First-principles data

formula & space group & case & method & remark & result \\
\hline
scandium indium nitride Sc$_2$InN$_3$ & Immm & +3% uniaxial strain parallel to [100] & DFT-r2SCAN & - & volume 12.1 A^3/atom \\
lanthanum rhodium germanide La$_2$Rh$_3$Ge & R-3m & - & DFT-r2SCAN & - & formation enthalpy -0.88 eV/atom \\
Zn$_2$La$_2$AsSbO$_2$ & P4mm & - & DFT-r2SCAN & - & formation enthalpy -2.01 eV/atom \\
Y2GeMoO8 & I-4 & - & r²SCAN+D3(BJ) & doubtful & harmonic average of the effective mass of holes over crystal directions 3.291 m0 \\
2H delafossite AlCuO$_2$ & - & at p = 8 GPa & DFT-r2SCAN & - & relative volume change -3.957 % \\
Rb2NaRhI4Br2 & C2/m & - & DFT-r2SCAN & - & average distance between each Br atom and its closest neighbour 2.522 angstrom; average distance between each I atom and its closest neighbour 2.714 angstrom \\
Cu$_2$NiCoRu$_2$Ti$_6$ & I4mm & - & DFT-r2SCAN & - & computed electronic band gap 0.00 eV \\
vanadium rhodium antimonide VRhSb & F-43m & at p = 7.5 GPa & DFT-PBEsol & - & average DOS within approximately ±0.2 eV of the Fermi level 0.856 states/eV per atom; ⟨v$_F$⟩ 1.775 10⁵ m/s; spin polarisation near the Fermi level 98.56 %; highest spin moment of any atom 1.068 μ_B \\
magnesium gallium nitride Mg$_3$GaN & Pm-3m & - & SevenNet-l3i5 (machine-learned potential) & - & volume 15.6 A^3/atom \\
Pt$_8$NiPd intermetallic & P4/m & (001) in-plane biaxial strain of +1.6% & rev-vdW-DF2 & - & average DOS within approximately ±0.2 eV of the Fermi level 1.737 states/eV per atom; spin polarisation near the Fermi level -17.39 %; highest spin moment of any atom 0.681 μ_B \\
YGdO$_2$F$_2$ & C2/m & - & DFT-HSE06 & - & formation enthalpy -4.00 eV/atom \\
tantalum zirconium vanadium nitride Ta$_3$ZrVN$_5$ & P3m1 & in the Ta$_3$NbVN$_5$ lattice & DFT-HSE06 & - & average DOS within approximately ±0.2 eV of the Fermi level 0.147 states/eV per atom \\
strontium tin tungsten oxide SrSnWO$_6$ & P312 & - & DFT (LDA) & doubtful: it includes the strain energy of another functional's geometry & formation enthalpy -2.57 eV/atom \\
strontium lead sulfide Sr$_2$PbS$_3$ & P-3m1 & - & SCAN+rVV10 & - & formation enthalpy -1.88 eV/atom \\
NbHf2SiC4 & P3m1 & on the lattice of NbTi2SiC4 & DFT-HSE06 & - & computed electronic band gap 0.00 eV \\
Cu2CaSiS4 & I-42m & - & PET-OMAD-S (machine-learned potential) & without LO-TO splitting & highest-frequency Γ mode without LO–TO splitting 510 cm^-1 \\